* a-InGaZnO₄ cooled at a rate of 3 × 10¹² K/s, Ga atom (bonded to 4 O; 3.88 Å from the defect) at interstitial H (charge +1; as a hydroxyl; nearest metals Zn at 2.4 Å, In at 2.6 Å, In at 2.7 Å, Zn at 2.9 Å and Zn at 3.0 Å): LAK on r2SCAN geometries (remark: such values missed their lab check; a learned potential made the glass) nuclear quadrupole coupling constant C_Q of ⁷¹Ga 10.0 MHz